Crystal & Symmetry & System & Theory & Remark & Result \\
\hline
In2AlN3 & R3 & neutral Al vacancy (site 2 of 2), 24-atom cell & r²SCAN & - & net spin magnetisation per cell 3 μB; largest on-site spin moment 0.634 μB \\
MgSc2SnN4 & Pmm2 & neutral N vacancy (next to 2 Mg, 2 Sc and 1 Sn), 32-atom cell & HSE & doubtful & net spin magnetisation per cell 0.500 μB; largest on-site spin moment 0.027 μB \\
layered hexagonal MoMgN$_2$ & - & Na-on-Mo substitution, 1 in 8 & r2SCAN+D3(BJ) & doubtful: the moment doesn't fit the electron count, so bands are partly filled on this k-mesh & net spin magnetisation per cell 1.323 μB; largest on-site spin moment 0.230 μB \\
tetragonal Sc$_2$SiO$_5$ & I4$_1$/amd & neutral O vacancy (4-fold site), 32-atom cell & BEEF-vdW & doubtful: the moment doesn't fit the electron count, so bands are partly filled on this k-mesh & net spin magnetisation per cell 1.346 μB; largest on-site spin moment 0.126 μB \\
cubic TaKO$_3$ & Pm-3m & Pd-on-Ta substitution, 1 in 7 & r²SCAN & - & net spin magnetisation per cell 1 μB; largest on-site spin moment 0.054 μB \\
Al5PAsSb3 & R3m & Ge substituting for Al (next to 3 P and 1 Sb), 1 in 20 & GGA-PBEsol & doubtful: the moment doesn't fit the electron count, so bands are partly filled on this k-mesh & net spin magnetisation per cell 0.556 μB; largest on-site spin moment 0.089 μB \\
rhombohedral Cu$_3$Mn$_3$Se$_8$ & R-3m & neutral Mn on the Cu site (4-fold site), 28-atom cell & HSE & - & net spin magnetisation per cell 22 μB; largest on-site spin moment 4.265 μB \\
Ba3Rh2BiO9 & P-3m1 & neutral C interstitial, 30-atom cell & r²SCAN & - & net spin magnetisation per cell 2 μB; largest on-site spin moment 0.617 μB \\
triclinic Ga$_2$CdSe$_2$Te$_2$ & P1 & Ge-on-Ga substitution (site 1 of 2), 1 in 10 & DFT-LDA & doubtful: the moment doesn't fit the electron count, so bands are partly filled on this k-mesh & net spin magnetisation per cell 0.862 μB; largest on-site spin moment 0.091 μB \\
γ-Ge$_3$N$_4$ & - & Rh-on-Ge substitution (4-fold site), 1 in 12 & r2SCAN+D3(BJ)-ATM & doubtful: the moment doesn't fit the electron count, so bands are partly filled on this k-mesh & net spin magnetisation per cell 0.833 μB; largest on-site spin moment 0.479 μB \\
MnS$_{4}$Y$_{2}$ & Cmc2$_{1}$ & nitrogen dopant on a sulfur site (site 4 of 4), 1/16 substitution & r²SCAN & not the ground state & net spin magnetisation per cell 19 μB; largest on-site spin moment 4.387 μB \\
orthorhombic NiFeCoO$_4$ & Imma & Zn-on-Ni substitution, 1 in 4 & HSE & doubtful: the run may have ended in a false, metastable or unconverged electronic or spin state & net spin magnetisation per cell 24 μB \\
ilmenite TiNiO$_3$ & - & Si-on-Ni substitution, 1 in 8 & r2SCAN+rVV10 & not the ground state & net spin magnetisation per cell 12 μB; largest on-site spin moment 1.586 μB \\
rhombohedral Mn$_3$Ag$_4$Te$_8$ & R-3m & Al-on-Mn substitution, 1 in 6 & HSE & - & net spin magnetisation per cell 18.71 μB; largest on-site spin moment 4.401 μB \\
tetragonal GdRbTe$_4$ & P4/nbm & Sr-on-Gd substitution, 1 in 4 & GGA-PBEsol & doubtful & net spin magnetisation per cell 20.62 μB; largest on-site spin moment 6.961 μB \\
trigonal BeSe & P-3m1 & As-on-Se substitution, 1 in 18 & r2SCAN+D3(BJ) & doubtful: the moment doesn't fit the electron count, so bands are partly filled on this k-mesh & net spin magnetisation per cell 0.778 μB; largest on-site spin moment 0.147 μB \\